Computed values

We ran DFT-LDA on the (100) surface of SrCu2O3 [Cmmm] (3.9 Å film) and found that its density of states N(E) averaged over approximately EF ± 0.2 eV is 0.560 states/eV per atom.
When the PtZrSi(010) surface [#62] (d_slab = 5.9 Å) is calculated with SCAN, the vacuum work function is 4.6 eV.
When the CoMnB4(110) surface [#25] (d_slab = 4.7 Å) is calculated with PET-OMat-S (machine-learned potential), the E_surf is 2.1 J/m².
When a neutral Al-on-In antisite in AlInN2 [R-3m] (28-atom cell, from the pure elements) is calculated with PET-OMat-S (machine-learned potential), the formation enthalpy is -2.6 eV.
When a nanosheet of epsilon-indium monoselenide [#187] (thickness 1 layer) is calculated with PBE+D3(BJ), the nearest-neighbor distance averaged over all atoms is 2.660 angstrom, the vertical distance between the top and bottom atoms is 5.389 angstrom and the unit-cell edge length a is 4.021 angstrom.
We ran GGA-PBEsol on the NiPtSi2(110) surface [#99] (d_slab = 6.9 Å) and found that its vacuum work function is 5.0 eV.
We ran GGA-PBEsol on the (111) surface of diamond-cubic Ge [Fd-3m] (13.1 Å film, hydrogen-capped) and found that its CBM depth below vacuum is 4.0 eV.
We ran MACE-MPA-0 (machine-learned potential) on RuLuB4 [#55] and found that its E_form is -0.7 eV atom⁻¹.
When neutral Bi_Te (site 3 of 6) in BiSb5Se3Te6 [#1] (vs. pure elements, 30 atoms/cell) is calculated with PBE+D4 (remark: doubtful: it includes the strain energy of another functional's geometry), the formation enthalpy is 0.4 eV.
We ran DFT-LDA on CdZnAl2Ga2O8 [Imm2] (remark: doubtful: it includes the strain energy of another functional's geometry) and found that its mixing enthalpy with respect to F-43m CdZnGa4O8 and F-43m CdZnAl4O8 is 4.823 meV atom⁻¹.
We ran GGA-PBEsol on SnTiO4 [Pmmm] and found that its bulk modulus B is 209 GPa.
When a nanosheet of hexagonal gallium(II) telluride (2 monolayers) is calculated with PBE+D3(BJ), the CBM depth below vacuum is 4.1 eV.
We ran WC on the rock-salt lutetium bismuthide(001) surface (d_slab = 15.3 Å) (remark: doubtful: it includes the strain energy of another functional's geometry) and found that its E_surf is 0.6 J/m².
We ran DFT-LDA on a vanadium-on-Zr substitution (8-fold site) in Zr3GeO8 [#121] (substitution level 1/6) and found that its cell spin magnetic moment is 1 μB and its maximum site-projected spin moment is 1.150 μB.
We ran GGA-PBEsol on the AlGaLa2O6(100) surface [#87] (d_slab = 10.8 Å) and found that its CBM depth below vacuum is 2.9 eV.
We ran GGA-PBEsol on Th3Sc [Pm-3m] and found that its θD^el is 191.6 K.
We ran DFT-LDA on the HgCdTe2(11-20) surface [#156] (d_slab = 4.6 Å) (remark: doubtful: it includes the strain energy of another functional's geometry) and found that its E_surf is 0.2 J/m².
When a (100)-oriented slab of ZnMg5O6 (thickness ~13 Å, Sn replacing the outermost Mg atoms) is calculated with WC, the CBM depth below vacuum is 3.1 eV.
We ran DFT-LDA on Zn substituting for Hg in MgPtHgSi [P63mc] (1 in 8) and found that its density of states N(E) averaged over approximately EF ± 0.4 eV is 0.331 states/eV per atom.
When a (101)-oriented surface of vanadium diantimonide (VSb2) [#140] (d_slab = 4.2 Å) is calculated with PET-OMat-S (machine-learned potential), the E_surf is 0.8 J/m².
When fcc thorium is calculated with r2SCAN meta-GGA, the unit-cell edge length a is 5.040 angstrom, the mass density is 12.04 g/cc, the nearest-neighbor distance averaged over all atoms is 3.564 angstrom and the mean nearest-neighbour (NN) distance of thorium for a coordination number of 12 is 3.564 angstrom. As measured, it has a = 5.08 Å (fcc, 298 K) and a density of 11.5 g/cm³ (fcc).
We ran GGA-PBE on Zn3MgSe4 [#215] and found that its vL (polycrystal) is 4.278 km/s, its polycrystalline transverse sound velocity is 2.236 km/s and its θD^el is 256.8 K.
When neutral Ca_Cs in cubic perovskite cesium calcium fluoride (supercell of 35 atoms) is calculated with GGA-PBE, the cell spin magnetic moment is 1 μB.
When the Ba2PCl(11-20) surface [#166] (d_slab = 9.1 Å) is calculated with HSE06@PBE, the calculated lowest direct bandgap is 1.870 eV.